DFT results

rock-salt LaS [Fm-3m, #225] / r2SCAN+rVV10 (remark: without LO-TO splitting) / highest zone-center phonon frequency: 264 cm-1